{"formula": "a free-standing (001) film of 4 cation layers cut from tetragonal (P42/nmc) Hf0.5Zr0.5O2", "case": "indexed on a 3.6 × 3.6 × 5.2 Å cell, Hf and Zr in alternate planes, bare", "xc": "PBEsol on r²SCAN+rVV10 geometries", "remark": "not checked against measurements; it may have no barrier to the lower form; only metastable", "surface energy per unit area (mean of both faces) [J m⁻²]": 1.38, "energy with respect to the bulk monoclinic (P21/c) phase [meV per cation]": 658.1, "vacuum-level difference ΔE_vac between the two sides (absolute value) [eV]": 0.00}